First-principles data

tetragonal FrCdP (space group P4/nmm, tetragonal)
functional: r2SCAN+rVV10 shifted to the HSE06 gap
theoretical absorption threshold measured from the band-gap energy: 0.13 eV
energy at which direct absorption first reaches 10 per micrometre: 2.41 eV
α at 589 nm (direct transitions only): 6.3 per μm
maximum theoretical PV efficiency for a 0.5-micrometer-thick absorber (direct absorption only): 27.5 %

triclinic NiVO3 (space group P-1, triclinic)
functional: r2SCAN+U shifted to the HSE06 gap
theoretical absorption threshold measured from the band-gap energy: 0.09 eV
energy at which direct absorption first reaches 10 per micrometre: 4.08 eV
α at 589 nm (direct transitions only): 0.00 per μm
maximum theoretical PV efficiency for a 0.5-micrometer-thick absorber (direct absorption only): 7.2 %

rhombohedral Gd2H4S (space group R-3m, rhombohedral)
functional: r2SCAN shifted to the HSE06 gap
theoretical absorption threshold measured from the band-gap energy: 0.18 eV
energy at which direct absorption first reaches 10 per micrometre: 2.27 eV
α at 589 nm (direct transitions only): 0.00 per μm
maximum theoretical PV efficiency for a 0.5-micrometer-thick absorber (direct absorption only): 16.4 %

orthorhombic BaPb2Se3 (space group Immm, orthorhombic)
functional: r2SCAN shifted to the HSE06 gap + spin-orbit coupling
theoretical absorption threshold measured from the band-gap energy: 0.09 eV
energy at which direct absorption first reaches 10 per micrometre: 1.76 eV
α at 589 nm (direct transitions only): 21 per μm
maximum theoretical PV efficiency for a 0.5-micrometer-thick absorber (direct absorption only): 30.4 %

triclinic C12H10O4S2 (space group P-1, triclinic)
functional: r2SCAN+rVV10 shifted to the HSE06 gap
theoretical absorption threshold measured from the band-gap energy: 0.04 eV
energy at which direct absorption first reaches 10 per micrometre: 2.86 eV
α at 589 nm (direct transitions only): 0.00 per μm
maximum theoretical PV efficiency for a 0.5-micrometer-thick absorber (direct absorption only): 6.1 %

monoclinic Nd2Br5 (space group P2_1/m, monoclinic)
functional: r2SCAN+rVV10 shifted to the HSE06 gap
remark: 4f levels left out
theoretical absorption threshold measured from the band-gap energy: 0.21 eV
energy at which direct absorption first reaches 10 per micrometre: 1.90 eV
α at 589 nm (direct transitions only): 15 per μm
maximum theoretical PV efficiency for a 0.5-micrometer-thick absorber (direct absorption only): 23.2 %

orthorhombic Sr2Mn2O4Te (space group Pnma, orthorhombic)
functional: r2SCAN shifted to the HSE06 gap
theoretical absorption threshold measured from the band-gap energy: 0.86 eV
energy at which direct absorption first reaches 10 per micrometre: 3.45 eV
α at 589 nm (direct transitions only): 0.00 per μm
maximum theoretical PV efficiency for a 0.5-micrometer-thick absorber (direct absorption only): 1.9 %

triclinic Ba7Nb3O15 (space group P1, triclinic)
functional: r2SCAN shifted to the HSE06 gap
theoretical absorption threshold measured from the band-gap energy: 0.11 eV
energy at which direct absorption first reaches 10 per micrometre: 5.85 eV
α at 589 nm (direct transitions only): 0.00 per μm
maximum theoretical PV efficiency for a 0.5-micrometer-thick absorber (direct absorption only): 13.8 %

tetragonal Zr2Pt2InSb (space group I-42d, tetragonal)
functional: r2SCAN shifted to the HSE06 gap
theoretical absorption threshold measured from the band-gap energy: 0.21 eV
energy at which direct absorption first reaches 10 per micrometre: 2.02 eV
α at 589 nm (direct transitions only): 13 per μm
maximum theoretical PV efficiency for a 0.5-micrometer-thick absorber (direct absorption only): 26.6 %

rhombohedral KCmTe2 (space group R-3m, rhombohedral)
functional: r2SCAN+rVV10 shifted to the HSE06 gap
theoretical absorption threshold measured from the band-gap energy: 0.12 eV
energy at which direct absorption first reaches 10 per micrometre: 2.78 eV
α at 589 nm (direct transitions only): 0.99 per μm
maximum theoretical PV efficiency for a 0.5-micrometer-thick absorber (direct absorption only): 19.6 %

triclinic BaLaBiNiO6 (space group P1, triclinic)
functional: r2SCAN+U shifted to the HSE06 gap
theoretical absorption threshold measured from the band-gap energy: 0.70 eV
energy at which direct absorption first reaches 10 per micrometre: 3.09 eV
α at 589 nm (direct transitions only): 0.15 per μm
maximum theoretical PV efficiency for a 0.5-micrometer-thick absorber (direct absorption only): 10.6 %

rhombohedral GaTiV3Se8 (space group R3m, rhombohedral)
functional: r2SCAN shifted to the HSE06 gap
theoretical absorption threshold measured from the band-gap energy: 0.25 eV
energy at which direct absorption first reaches 10 per micrometre: 1.37 eV
α at 589 nm (direct transitions only): 24 per μm
maximum theoretical PV efficiency for a 0.5-micrometer-thick absorber (direct absorption only): 24.9 %

orthorhombic RbAgPuSe3 (space group Cmcm, orthorhombic)
functional: r2SCAN+rVV10 shifted to the HSE06 gap
theoretical absorption threshold measured from the band-gap energy: 0.33 eV
energy at which direct absorption first reaches 10 per micrometre: 1.51 eV
α at 589 nm (direct transitions only): 25 per μm
maximum theoretical PV efficiency for a 0.5-micrometer-thick absorber (direct absorption only): 22.2 %

orthorhombic AgAlTeSe (space group I2_12_12_1, orthorhombic)
functional: r2SCAN+rVV10 shifted to the HSE06 gap
theoretical absorption threshold measured from the band-gap energy: 0.09 eV
energy at which direct absorption first reaches 10 per micrometre: 3.36 eV
α at 589 nm (direct transitions only): 0.51 per μm
maximum theoretical PV efficiency for a 0.5-micrometer-thick absorber (direct absorption only): 18.1 %

trigonal La3NpP2N8 (space group P-3m1, trigonal)
functional: r2SCAN shifted to the HSE06 gap
theoretical absorption threshold measured from the band-gap energy: 0.61 eV
energy at which direct absorption first reaches 10 per micrometre: 3.08 eV
α at 589 nm (direct transitions only): 0.23 per μm
maximum theoretical PV efficiency for a 0.5-micrometer-thick absorber (direct absorption only): 12.8 %

tetragonal LiIn3As2Se2 (space group P-4m2, tetragonal)
functional: r2SCAN+rVV10 shifted to the HSE06 gap
theoretical absorption threshold measured from the band-gap energy: 0.07 eV
energy at which direct absorption first reaches 10 per micrometre: 2.35 eV
α at 589 nm (direct transitions only): 6.7 per μm
maximum theoretical PV efficiency for a 0.5-micrometer-thick absorber (direct absorption only): 30.5 %

orthorhombic Sr5VN5 (space group Pbcm, orthorhombic)
functional: r2SCAN shifted to the HSE06 gap
theoretical absorption threshold measured from the band-gap energy: 0.40 eV
energy at which direct absorption first reaches 10 per micrometre: 3.11 eV
α at 589 nm (direct transitions only): 0.00 per μm
maximum theoretical PV efficiency for a 0.5-micrometer-thick absorber (direct absorption only): 9.3 %

tetragonal Cu2IBr (space group I-42d, tetragonal)
functional: r2SCAN+rVV10 shifted to the HSE06 gap
theoretical absorption threshold measured from the band-gap energy: 0.02 eV
energy at which direct absorption first reaches 10 per micrometre: 4.06 eV
α at 589 nm (direct transitions only): 0.00 per μm
maximum theoretical PV efficiency for a 0.5-micrometer-thick absorber (direct absorption only): 12.4 %

Sr6Cu3P5 (space group P42mc)
functional: r2SCAN+rVV10 shifted to the HSE06 gap
theoretical absorption threshold measured from the band-gap energy: 0.18 eV
energy at which direct absorption first reaches 10 per micrometre: 2.08 eV
α at 589 nm (direct transitions only): 12 per μm
maximum theoretical PV efficiency for a 0.5-micrometer-thick absorber (direct absorption only): 22.1 %

triclinic TlPdH2F8 (space group P-1, triclinic)
functional: r2SCAN+rVV10 shifted to the HSE06 gap
theoretical absorption threshold measured from the band-gap energy: 0.25 eV
energy at which direct absorption first reaches 10 per micrometre: 2.98 eV
α at 589 nm (direct transitions only): 0.00 per μm
maximum theoretical PV efficiency for a 0.5-micrometer-thick absorber (direct absorption only): 6.0 %

Sc2Se3 (space group R-3m)
functional: r2SCAN+rVV10 shifted to the HSE06 gap
theoretical absorption threshold measured from the band-gap energy: 0.75 eV
energy at which direct absorption first reaches 10 per micrometre: 2.92 eV
α at 589 nm (direct transitions only): 0.00 per μm
maximum theoretical PV efficiency for a 0.5-micrometer-thick absorber (direct absorption only): 5.5 %

trigonal YAlIrO6 (space group P-31c, trigonal)
functional: r2SCAN shifted to the HSE06 gap
theoretical absorption threshold measured from the band-gap energy: 0.28 eV
energy at which direct absorption first reaches 10 per micrometre: 2.26 eV
α at 589 nm (direct transitions only): 2.4 per μm
maximum theoretical PV efficiency for a 0.5-micrometer-thick absorber (direct absorption only): 18.6 %

SrAl2Te4 (space group I4/m)
functional: r2SCAN+rVV10 shifted to the HSE06 gap
theoretical absorption threshold measured from the band-gap energy: 0.90 eV
energy at which direct absorption first reaches 10 per micrometre: 3.29 eV
α at 589 nm (direct transitions only): 0.00 per μm
maximum theoretical PV efficiency for a 0.5-micrometer-thick absorber (direct absorption only): 2.3 %

tetragonal RbErTe4 (space group P4/nbm, tetragonal)
functional: r2SCAN+rVV10 shifted to the HSE06 gap
remark: 4f levels left out
theoretical absorption threshold measured from the band-gap energy: 1.27 eV
energy at which direct absorption first reaches 10 per micrometre: 1.96 eV
α at 589 nm (direct transitions only): 13 per μm
maximum theoretical PV efficiency for a 0.5-micrometer-thick absorber (direct absorption only): 5.3 %